DFT results

DFT-PBEsol gives ordered Mg0.2Zn0.8O (I-4m2, No. 119) (P = 2.5 GPa) a harmonic mean of the directional hole effective masses of 0.640 m₀. r2SCAN+rVV10 predicts that SbBN2 (P-3m1, No. 164) has a harmonic mean of the directional hole effective masses of 0.588 m₀. DFT-PBE predicts that InGaO3 (R-3, No. 148) ((0001)-plane biaxial strain: -1.2%) has a harmonic mean of the directional hole effective masses of 1.530 m₀. DFT-PBEsol gives K2InBO4 (F-43m) (remark: doubtful) a harmonic mean of the directional hole effective masses of 3.575 m₀. DFT-PBEsol predicts that ordered Hg0.125Zn0.875Te (Pm, No. 6) (+3% biaxial strain in (010), no Poisson relaxation) has a harmonic mean of the directional hole effective masses of 0.133 m₀, an elastic strain energy of 16.82 meV atom⁻¹ and an average in-plane stress (tensile positive) of 3.030 GPa. DFT (LDA) gives ZnTe (F-43m) (+3.6% biaxial strain in the (001) plane, other dimensions held) a harmonic mean of the directional hole effective masses of 0.155 m₀, an elastic strain energy of 24.34 meV atom⁻¹ and an average in-plane stress (tensile positive) of 3.774 GPa. Experimentally, unstrained ZnTe (zincblende, F-43m) has a hole mass of 0.68 m_e (300 K). DFT-PBEsol gives ordered Cd0.8Zn0.2S0.6Se0.4 (R3m, No. 160) ((0001)-plane biaxial strain: +1.6%) a harmonic mean of the directional hole effective masses of 0.237 m₀, an elastic strain energy of 3.282 meV atom⁻¹ and an average in-plane stress (tensile positive) of 1.470 GPa. DFT-PBE gives GaAlBP3 (P3m1, No. 156) a harmonic mean of the directional hole effective masses of 0.335 m₀.